First-principles data

DFT-r2SCAN run on low-density non-crystalline InGaZnO4 (mass density 5.53 g/cm³), O atom (bonded to 1 In and 2 Ga; 3.17 Å from the defect) at interstitial H (charge +1; as a hydroxyl; nearest metals Zn at 2.5 Å, Zn at 2.5 Å, In at 2.8 Å, Zn at 3.4 Å and In at 3.5 Å) (remark: such values missed their lab check; a learned potential made the glass) finished: nuclear quadrupole coupling constant C_Q of ¹⁷O = 3.21 MHz, electric field gradient asymmetry parameter = 0.84